DFT results

SrPdAgSi₂ in I4̄m2, #119, lanthanum-for-strontium substitution (La_Sr), 1 in 5 by MGGAC => electronic density of states near the Fermi level (within about 0.4 eV) 0.389 states/eV per atom
AgAlSSe in Cc by HSE => bulk modulus K 61 GPa
Mg₄Au₃Bi in R3̄m, #166, platinum-for-gold substitution (Pt_Au) (8-fold site), 16.7% Pt by r²SCAN => length of lattice vector a 4.623 Å, c-axis length 25.64 Å, average bond length at the dopant site (8 nearest neighbors) 2.805 Å, volume change per atom -1.869 %
Ba₄LaO₅(100) in I4, #79, 17.1 Å film by GGA-PBEsol => surface formation energy 0.58 J/m2
SrPb₄Se₅(010) in Immm, #71, 9.2 Å film by HSEsol => calculated Eg (direct) 1.597 eV
Li₇AuN₂ in Cmmm, #65, neutral vacant lithium site (Va_Li) (12-fold site), 40-atom cell by GGA-PBEsol => net μ_spin per cell 1 μ_B, max. atomic spin moment ms 0.366 μ_B
Sr2ScNbO6 in C2/m, neutral O interstitial, 30-atom cell, from the pure elements by GGA-PBEsol => energy of formation 0.92 eV
HgB2C8N8 in P-3m1, sheet, 1 layer by HSE06+D3 => calculated band-gap energy 6.45 eV
MoO3 in Pnna by HSE => calculated largest Eg near the Fermi energy 3.068 eV, calculated energy gap between occupied and unoccupied states 3.068 eV; vs experiment: MoO3 (Pnma): optical gap = 3.05 eV (direct edge, optical spectra)
Sc₃CuO(110) in Cmcm, #63, 12.5 Å film by GGA-PBEsol => calculated band-gap energy 0.00 eV
Ta₂W₂Mo₃P₇ in P3m1, #156, neutral tungsten-on-molybdenum antisite defect (W_Mo) (site 2 of 3), 56-atom cell, from the pure elements by r²SCAN => energy of formation 0.55 eV
Rh7Al3 in C2/m, (100) surface, 12.8 Å film by r²SCAN => electronic density of states near the Fermi level (within about 0.2 eV) 0.926 states/eV per atom
YMn₂B₂ in I4/mmm, #139 by rVV10 => net magnetic moment μ 0.30 μ_B/atom
Y₂PdGa(110) in P4/mmm, #123, 9.9 Å film by N12 (remark: doubtful: it includes the strain energy of another functional's geometry) => surface formation energy 1.22 J/m2
Ru4IrRhCo8 in Pm by PBEsol+DMFT => largest lasting magnetic moment of any d shell in the paramagnetic regime 0.736 μ_B, largest instantaneous d-shell moment m_inst 1.629 μ_B, quasiparticle mass enhancement factor m*/mb 1.844
ZrNbGa in I4/mmm, (100) surface, 7.6 Å film by r²SCAN => surface formation energy 2.22 J/m2